DFT results

When Ni2InSn3 (space group P-4m2) is calculated with PBEsol+DMFT, the largest lasting moment of a d shell in the paramagnet is 0.045 μB, the largest instantaneous moment of a d shell is 0.949 μB and the mass enhancement of the quasiparticles is 1.118. We ran PBEsol on NpSbSe (space group P4/nmm) and found that its transverse speed of sound in a polycrystal is 2.176 km/s and its elastic Debye temperature is 250.2 K. When PbHfS₃ (space group R3̄c, rhombohedral) is calculated with GLLB-SC, the computed band gap is 2.33 eV. We ran HSE06 on In4BSb5 (space group R-3m) and found that its volume is 25.5 Å³/atom. We ran r2SCAN on Ca₃PbSe₄ (space group P4/mmm, tetragonal) and found that its elastic constant C13 is 18.46 GPa, its elastic constant C33 is 118.3 GPa, its elastic constant C44 is 23.93 GPa, its Poisson's ratio (Hill average) is 0.238, its longitudinal speed of sound in a polycrystal is 4.421 km/s and its transverse speed of sound in a polycrystal is 2.593 km/s. We ran r2SCAN+D3(BJ) on CuSe₂Br₆ (space group P1̄, triclinic) (at 1 GPa) and found that its density of states within about 0.2 eV of the Fermi level is 0.408 states/eV per atom. When Hf4Pd3Au (space group Pm) is calculated with MACE-MPA-0 (machine-learned potential), the lowest optical phonon at the zone centre (negative if imaginary) is 53.49 cm⁻¹. When PbGe₃Si₁₄C₂ (space group Pm, monoclinic) ((100) in-plane biaxial strain of +2%, no out-of-plane cell relaxation) is calculated with PBEsol, the energy relative to the unstrained cell is 10.11 meV/atom and the mean in-plane stress, positive in tension is 4.119 GPa. When Fe₇Ni₂ (space group P3̄m1, trigonal) is calculated with r2SCAN, the magnetic moment is 2.38 μB/atom. We ran r2SCAN on Mn₃Nb₂Ru₃ (space group Cmmm, orthorhombic) (using the Nb₂V₃Ru₃ cell parameters) and found that its density of states within about 0.2 eV of the Fermi level is 0.708 states/eV per atom, its spin polarisation near the Fermi level is 0.49 % and its largest spin moment on one atom is 3.721 μB. When Pt12CoNi2 (space group I4/m) is calculated with PBEsol, the volume is 14.2 Å³/atom. We ran PBEsol+DMFT on Co₂Al₃ (space group I4/mmm, tetragonal) (at 4.5 GPa) and found that its largest lasting moment of a d shell in the paramagnet is 0.284 μB, its largest instantaneous moment of a d shell is 1.323 μB and its mass enhancement of the quasiparticles is 1.580. When MnIr₂Sn₄ (space group R3̄m, rhombohedral) (using the MnIr₂Al₄ cell parameters) is calculated with PBEsol, the mean distance to the nearest neighbour is 2.516 Å and the mean distance from the Sn site to its first shell of neighbours is 2.718 Å. We ran AM05 on Sc3Ni (space group Cmcm) and found that its density of states within about 0.2 eV of the Fermi level is 1.516 states/eV per atom. We ran r2SCAN on VW₂Si₆ (space group Immm, orthorhombic) (+0.8% uniaxial strain parallel to [100]) and found that its lattice constant a is 3.214 Å, its lattice constant b is 7.780 Å, its lattice constant c is 9.501 Å, its density is 8.207 g/cm³, its mean distance to the nearest neighbour is 2.563 Å and its shortest distance from V to its first shell of neighbours is 2.568 Å. When Cd₆STeSe₄ (space group C2/m, monoclinic) is calculated with PBEsol, the formation energy is -0.43 eV/atom.